{"formula": "MoSn2Be3Ag6Te11Br", "sg": "Cm", "xc": "r2SCAN+rVV10", "E_f [eV per atom]": -0.12}
{"formula": "Ti2HfMg2CN4", "sg": "R3m", "xc": "DFT (LDA)", "E_f [eV per atom]": -1.49}
{"formula": "pseudowollastonite-type BaGeO3", "sg": "C2/c", "xc": "DFT (r2SCAN)", "E_f [eV per atom]": -2.50}
{"formula": "AgScC2O6", "sg": "R-3", "xc": "r2SCAN+rVV10", "E_f [eV per atom]": -1.93}
{"formula": "TlBeAlO4", "sg": "Pnma", "xc": "DFT (r2SCAN)", "E_f [eV per atom]": -2.29}
{"formula": "ZnCu3Pt5", "sg": "P-3m1", "xc": "DFT (r2SCAN)", "E_f [eV per atom]": -0.25}
{"formula": "Rb8Cs6Si4Te3F24", "sg": "R-3m", "xc": "DFT (r2SCAN)", "E_f [eV per atom]": -2.98}
{"formula": "Ag2Pt3", "sg": "Cmcm", "xc": "DFT (r2SCAN)", "E_f [eV per atom]": -0.03}
{"formula": "Ga2Zn2Ni3Co2Ge2", "sg": "Immm", "xc": "DFT (r2SCAN)", "E_f [eV per atom]": -0.19}
{"formula": "Al2Os2Tm3Ho5", "sg": "F-43m", "xc": "DFT (r2SCAN)", "E_f [eV per atom]": -0.37}
{"formula": "Sc4GeS3", "sg": "Pnnm", "xc": "DFT (r2SCAN)", "E_f [eV per atom]": -1.82}
{"formula": "TaCoSi", "sg": "F-43m", "xc": "DFT (r2SCAN)", "E_f [eV per atom]": -0.61}